DFT results

With SevenNet-l3i5 (machine-learned potential), we obtain for HfBaSbP (No. 8) a formation enthalpy of -0.92 eV per atom.
Calculations on In₂Zn₂HgO₆ (No. 160) with r2SCAN+D3(BJ)-ATM (remark: doubtful: it includes the strain energy of another functional's geometry) yield a formation enthalpy of -1.41 eV per atom.
With GGA-PBEsol, we obtain for AlScSi₂O₇ (No. 5) a formation enthalpy of -3.08 eV per atom.
With PET-MAD-S 1.6+D3(BJ) (machine-learned potential), we obtain for C₂Br₄S₂ (No. 14) (remark: doubtful: it relaxed to a cell whose proportions differ from the given one's by over 8%) a formation enthalpy of 0.11 eV per atom.
With optB88-vdW, we obtain for ordered Rb₀.₅Na₀.₅MgP (No. 99) a formation enthalpy of -0.71 eV per atom.
With AM05, we obtain for Cd₂Ca₃ (No. 71) a formation enthalpy of -0.24 eV per atom.
With GGA-PBEsol, we obtain for AuPtCa₂N (No. 123) a formation enthalpy of -0.77 eV per atom.
Calculations on ordered Ta₀.₅Nb₀.₅As (No. 44) with HSE (remark: doubtful: it includes the strain energy of another functional's geometry) yield a formation enthalpy of -0.81 eV per atom.
Calculations on Ni₅Mn (No. 65) with MACE-MPA-0 (machine-learned potential) yield a formation enthalpy of -0.07 eV per atom.
With PET-OMAD-S+D3(BJ) (machine-learned potential), we obtain for HfSe₅ (No. 63) a formation enthalpy of -0.66 eV per atom.
With SOGGA11, we obtain for MgLaCuGa2 (I-4m2) a formation enthalpy of -0.47 eV per atom.
With r²SCAN, we obtain for ordered Ba₀.₅Sr₀.₅SeO₄ (No. 148) a formation enthalpy of -1.81 eV per atom.
Calculations on ordered Zn₀.₅Hg₀.₅Se₀.₂₅S₀.₅Te₀.₂₅ (No. 6) with WC (remark: doubtful: it includes the strain energy of another functional's geometry) yield a formation enthalpy of -0.35 eV per atom.
Calculations on SnGaIO₆ (No. 149) with GGA-PBEsol yield a formation enthalpy of -1.03 eV per atom.
With r²SCAN, we obtain for HgZn3SeTe3 (P3m1) a formation enthalpy of -0.49 eV per atom.
With r²SCAN, we obtain for CsHSe (No. 11) a formation enthalpy of -0.85 eV per atom. In experiments on CsHSe (Pm-3m), the formation enthalpy is -36.7 kcal/mol (298 K).